DFT results

* the reactant complex of the gas-phase silylation Cu(Me-amd) + Si2H6 → Cu(SiH3) + SiH3N(C(CH3)(NCH3))(CH3), singlet; Me-amd: N,N'-dimethylacetamidinate: PBE0-D3(BJ)//ωB97X-D3(BJ) (remark: not checked against measurements) enthalpy at 298 K relative to the separated reactants -111.9 kJ/mol
* product-side complex on the gas-phase ligand-exchange pathway from Al(CH3)3 + Si2H6 to AlH(CH3)2 + CH3SiH2SiH3, spin-zero state: ωB97M-V//ωB97X-D3(BJ) (remark: not checked against measurements) enthalpy at 298 K relative to the separated reactants -22.1 kJ/mol
* product-side complex on the gas-phase ligand-exchange pathway from VOCl3 + BH3 to VH(O)Cl2 + BH2Cl, spin-zero state: PW6B95-D3(BJ)//ωB97X-D3(BJ) (remark: not checked against measurements) enthalpy at 298 K relative to the separated reactants -66.9 kJ/mol
* the reactant complex of the gas-phase oxidative addition Ir(acac)(CO) + N2H4 → Ir(acac)(NH2)2(CO), singlet; acac: acetylacetonate: PW6B95-D3(BJ)//ωB97X-D3(BJ) (remark: not checked against measurements) enthalpy at 298 K relative to the separated reactants -201.4 kJ/mol
* product-side complex on the gas-phase ligand-exchange pathway from PtCl2(CO)2 + AlH3 to PtHCl(CO)2 + AlH2Cl, spin-zero state: ωB97M-V//ωB97X-D3(BJ) (remark: not checked against measurements) enthalpy at 298 K relative to the separated reactants -180.1 kJ/mol
* the product complex of the gas-phase reaction CoCp(CO)2 + SiH(NH2)3 → CoH(CO)2 + Si(NH2)3(cyclo[CHCHCHCHCH]), singlet; second reactant: a molecular model of a hydride on nitride; surface modeled: silicon nitride: ωB97M-V//ωB97X-D3(BJ) (ωB97X-V for some structures) (remark: not checked against measurements) enthalpy at 298 K relative to the separated reactants 54.1 kJ/mol
* product-side complex on the gas-phase ligand-exchange pathway from TaBr5 + Zn(C2H5)2 to Ta(C2H5)Br4 + Zn(C2H5)Br, spin-zero state: ωB97M-V//ωB97X-D3(BJ) (remark: not checked against measurements) enthalpy at 298 K relative to the separated reactants -123.1 kJ/mol
* product-side complex on the gas-phase ligand-exchange pathway from In(CH3)3 + AlCl3 to In(CH3)2Cl + Al(CH3)Cl2, spin-zero state: PBE0-D3(BJ)//ωB97X-D3(BJ) (remark: not checked against measurements) enthalpy at 298 K relative to the separated reactants -169.6 kJ/mol
* reactant complex of the gas-phase abstraction Ir(EtCp)(cod) + OH → Ir(cyclo[CH2CH2CHCHCH2CHCHCH])(EtCp) + H2O, doublet; cod: 1,5-cyclooctadiene: PW6B95-D3(BJ)//ωB97X-D3(BJ) (remark: not checked against measurements) enthalpy at 298 K relative to the separated reactants -62.0 kJ/mol
* an intermediate of the gas-phase ligand exchange MoCl5 + AlI3 → MoCl4I + AlClI2, doublet, with both the old and the new bonds: PBE0-D3(BJ)//ωB97X-D3(BJ) (remark: not checked against measurements) enthalpy at 298 K relative to the separated reactants -102.1 kJ/mol
* intermediate of the gas-phase reaction Al(CH3CH(CH3)O)(CH3)2 + SiH(OSiH3)3 → Al(Si(OSiH3)3)(CH3)2 + CH3CH(CH3)OH, singlet, whose only reacting bonds are the old Al-O and the new H-O; second reactant: a molecular model of a hydride; surface modeled: silica: PBE0-D3(BJ)//ωB97X-D3(BJ) (remark: not checked against measurements) enthalpy at 298 K relative to the separated reactants 69.9 kJ/mol
* intermediate of the gas-phase ligand exchange Rh(acac)3 + BH3 → RhH(acac)2 + BH2OC(CH3)(CHC(CH3)(O)), singlet, with both the old and the new bonds; acac: acetylacetonate: ωB97M-V//ωB97X-D3(BJ) (remark: not checked against measurements) enthalpy at 298 K relative to the separated reactants -73.3 kJ/mol
* reactant complex of the gas-phase protolysis Cu(Me-amd) + HCl → CuCl + HMe-amd, singlet; HMe-amd: N,N'-dimethylacetamidine, Me-amd: N,N'-dimethylacetamidinate: r²SCAN-D4//ωB97X-D3(BJ) (remark: not checked against measurements) enthalpy at 298 K relative to the separated reactants -77.6 kJ/mol
* the reactant complex of the gas-phase ligand exchange RuF5 + Zn(C2H5)2 → Ru(C2H5)F4 + Zn(C2H5)F, quartet: PBE0-D3(BJ)//ωB97X-D3(BJ) (remark: not checked against measurements; spin-contaminated) enthalpy at 298 K relative to the separated reactants -181.3 kJ/mol
* product-side complex on the gas-phase ligand-exchange pathway from MoCl4 + Zn(C2H5)2 to Mo(C2H5)Cl3 + Zn(C2H5)Cl, multiplicity = 3: ωB97M-V//ωB97X-D3(BJ) (remark: not checked against measurements) enthalpy at 298 K relative to the separated reactants -144.9 kJ/mol
* intermediate in the gas-phase reaction RhCl(CO)2 + SiH4 → Rh(SiH3)(CO)2 + HCl, singlet, whose only reacting bonds are the old Rh-Cl and the new Rh-Si, off the path: ωB97M-V//ωB97X-D3(BJ) (remark: not checked against measurements) enthalpy at 298 K relative to the separated reactants -84.4 kJ/mol
* reactant complex (RC) of the silylation ScCl3(g) + SiH2Cl2(g) → Sc(SiHCl2)Cl2(g) + HCl(g), spin-zero state: PBE0-D3(BJ)//ωB97X-D3(BJ) (remark: not checked against measurements) enthalpy at 298 K relative to the separated reactants -66.8 kJ/mol
* prereaction complex for the ligand exchange IrF6(g) + Al(C2H5)3(g) → Ir(C2H5)F5(g) + Al(C2H5)2F(g), S = 3/2: r²SCAN-D4//ωB97X-D3(BJ) (remark: not checked against measurements; strong spin-orbit coupling is left out) enthalpy at 298 K relative to the separated reactants -240.2 kJ/mol
* prereaction complex for the ligand exchange IrCl(CO)3(g) + BH3(g) → IrH(CO)3(g) + BH2Cl(g), spin-zero state: ωB97M-V//ωB97X-D3(BJ) (remark: not checked against measurements) enthalpy at 298 K relative to the separated reactants -35.8 kJ/mol
* reactant-side complex on the gas-phase potential energy surface for Mo(CO)5 + Si(OH)2(OSiH3)2 → MoH(OSi(OH)(OSiH3)2)(CO)5, singlet; second reactant: a molecular model of a geminal silanol; surface modeled: silica: ωB97M-V//ωB97X-D3(BJ) (remark: not checked against measurements) enthalpy at 298 K relative to the separated reactants -90.0 kJ/mol
* the product complex of the gas-phase reaction Al(CH3CH(CH3)O)(CH3)2 + SiF(OH)(OSiH3)2 → Al(OSiF(OSiH3)2)(CH3)2 + CH3CH(CH3)OH, singlet; second reactant: a molecular model of a silanol beside a fluoride; surface modeled: silica: PBE0-D3(BJ)//ωB97X-D3(BJ) (remark: not checked against measurements) enthalpy at 298 K relative to the separated reactants -149.5 kJ/mol
* prereaction complex for the ligand exchange WOCl4(g) + Al(C2H5)3(g) → WO(C2H5)Cl3(g) + Al(C2H5)2Cl(g), spin-zero state: PW6B95-D3(BJ)//ωB97X-D3(BJ) (remark: not checked against measurements) enthalpy at 298 K relative to the separated reactants -58.5 kJ/mol
* product-side complex on the gas-phase ligand-exchange pathway from Hf(CH3O)4 + AlH3 to HfH(CH3O)3 + AlH2(CH3O), spin-zero state: r²SCAN-D4//ωB97X-D3(BJ) (remark: not checked against measurements) enthalpy at 298 K relative to the separated reactants -180.2 kJ/mol
* reactant complex of the gas-phase protolysis WOCl4 + (CH3)2NNH2 → WO(CH3N(CH3)NH)Cl3 + HCl, spin-zero state: ωB97M-V//ωB97X-D3(BJ) (remark: not checked against measurements) enthalpy at 298 K relative to the separated reactants -94.4 kJ/mol